{"compound": "ScAsSe2Te", "system": "2D sheet, same cell size and shape as ScSbSe2Te", "method": "GGA-PBE", "remark": "doubtful", "electron affinity (EA) [eV]": 4.79}
{"compound": "Hf2N2IBr", "system": "2D sheet", "method": "GGA-PBE", "remark": "doubtful", "electron affinity (EA) [eV]": 4.36}